Computed values

Crystal  Case  Theory  Remark  Activation energy from the adsorbed state [eV]  Saddle-point energy relative to the separated reactants [eV]  ΔE‡_rev (adsorbed products) [eV]  Overall reaction barrier, maximum energy rise from any state to a subsequent state, including product desorption [eV]
hydrogen-terminated Si(001)-2×1 surface  reaction Ge2H6(g) + H* → GeH3* + GeH4(g) (exchange with a surface group; the molecule's Ge atom gives one of its own H atoms to the leaving group, and takes the surface's) at a surface Si atom, 2.36 nm² slab cell  ωB97M-V//r2SCAN+rVV10  not checked against measurements; a lower path may exist  1.94  1.45  1.82  1.94
alpha-cristobalite SiO2 (101) surface, single silanol coverage 4.9 /nm²  reaction O-WCl4* + AlHMe2 → O-WHCl3* + AlMe2Cl (ligand swap with a co-reactant; following O-H* + WCl5 → O-WCl4* + HCl; the grafted W is bonded to one O and one OH of the surface), 1.63 nm² slab cell  HSE06-D3(BJ)//r2SCAN+rVV10  not checked against measurements  0.12  -1.67  0.34  1.15